First-principles data

At the RPBE//rev-vdW-DF2 level, the reaction Mo(C6H6)(CO)3(g) + 3/4 CH3CH2OH(g) → Mo(s) + 5/4 C6H6(g) + 3/4 CH3CHO(g) + 3/2 CO2(g) (remark: this method missed its lab check, putting depositions too far uphill) shows a ZPE-uncorrected reaction energy (electronic energies only) of -0.91 eV, a reaction free energy ΔG(T = 200 °C, p_i = 1 bar for each gas) of -1.99 eV, a reaction free energy ΔG(T = 300 °C, p_i = 1 bar for each gas) of -2.20 eV and a reaction free energy ΔG(T = 400 °C, p_i = 1 bar for each gas) of -2.40 eV.

According to r2SCAN+rVV10//rev-vdW-DF2, the reaction Ru(PF3)5(g) + 3 CH3CH2I(g) + 15 H2(g) → Ru(s) + 3 C2H4(g) + 5 PH3(g) + 15 HF(g) + 3 HI(g) (remark: this method missed its lab check, putting depositions too far uphill) has a ZPE-uncorrected reaction energy (electronic energies only) of 14.19 eV, a reaction free energy ΔG(T = 200 °C, p_i = 1 bar for each gas) of 8.27 eV, a reaction free energy ΔG(T = 300 °C, p_i = 1 bar for each gas) of 6.94 eV and a reaction free energy ΔG(T = 400 °C, p_i = 1 bar for each gas) of 5.65 eV.